First-principles data

ScCl$_{3}$ + SiH$_{2}$Cl$_{2}$ → Sc(SiHCl$_{2}$)Cl$_{2}$ + HCl (silylation, gas phase) by ωB97M-V//ωB97X-D3(BJ) (remark: not checked against measurements) -> enthalpy of reaction at 298 K 152.0 kJ/mol, Gibbs free energy change for the reaction at 100 °C and 1 bar 153.9 kJ/mol, Gibbs free energy change for the reaction at 200 °C and 1 bar 154.9 kJ/mol, Gibbs free energy change for the reaction at 300 °C and 1 bar 155.8 kJ/mol, Gibbs free energy change for the reaction at 400 °C and 1 bar 156.7 kJ/mol
gas-phase reaction V(NtBu)(OtBu)3 → V(NtBu)(OH)(OtBu)2 + Me2C=CH2 by ωB97M(2)//PBE0-D3(BJ) (remark: not checked against measurements) -> reaction enthalpy at 298 K 81.9 kJ/mol
gas-phase reaction MoOF3 → MoF3 + O by rev-vdW-DF2//PBE0-D3(BJ) (remark: not checked against measurements) -> reaction enthalpy at 298 K 661.3 kJ/mol
gas-phase reaction Sn(iPr)4 → SnH(iPr)3 + propene by CCSD(T)//PBE0-D3(BJ) (remark: not checked against measurements) -> reaction enthalpy at 298 K 93.6 kJ/mol
gas-phase reaction Ti(N(CH3)2)2Cl2 → Ti(N(CH3)2)Cl2 + N(CH3)2 by rev-vdW-DF2//PBE0-D3(BJ) (remark: not checked against measurements) -> reaction enthalpy at 298 K 331.6 kJ/mol
the gas-phase reaction GeH3(NEt2) → GeH3(NHEt) + C2H4 by CCSD(T)//PBE0-D3(BJ) (remark: not checked against measurements) -> reaction enthalpy at 298 K 69.9 kJ/mol
the gas-phase reaction W(NEtMe)5 → W(NHMe)(NEtMe)4 + C2H4 by ωB97M-V//PBE0-D3(BJ) (remark: not checked against measurements) -> reaction enthalpy at 298 K 70.9 kJ/mol, ΔG$_{r}$ at 298 K and 1 bar 22 kJ/mol, ΔG$_{r}$ at 500 K and 1 bar -13 kJ/mol, ΔG$_{r}$ at 700 K and 1 bar -47 kJ/mol
gas-phase abstraction reaction of MoO$_{2}$Br$_{2}$ with SiH$_{3}$ to give MoO$_{2}$Br and SiH$_{3}$Br by r2SCAN-D4//ωB97X-D3(BJ) (remark: the same calculation in ωB97M-V missed its lab check on transition metals' reaction enthalpies) -> enthalpy of reaction at 298 K -8.1 kJ/mol
gas-phase ligand exchange via proton transfer TaCl5 + (CH3)2NNH2 → Ta(CH3N(CH3)NH)Cl4 + HCl by CCSD(T)//ωB97X-D3(BJ) (remark: the same calculation in ωB97M-V missed its lab check on transition metals' reaction enthalpies) -> enthalpy of reaction at 298 K -41.6 kJ/mol
gas-phase reaction Al(CH3)2Cl → Al(CH3) + CH3Cl by rev-vdW-DF2//PBE0-D3(BJ) (remark: not checked against measurements) -> reaction enthalpy at 298 K 326.8 kJ/mol
the gas-phase reaction W((CH3)3CN)2(N(CH3)2)2 → W((CH3)3CN)(N(CH3)2)2 + (CH3)3CN by PBE0-D3(BJ) (remark: not checked against measurements; a species has a lower, rearranged form) -> reaction enthalpy at 298 K 514.8 kJ/mol, entropy change of the reaction at 298 K and 1 bar 196 J/(mol K)
gas-phase reaction Si(OMe)3(OiPr) → Si(OH)(OMe)3 + propene by CCSD(T)//PBE0-D3(BJ) (remark: not checked against measurements) -> reaction enthalpy at 298 K 59.3 kJ/mol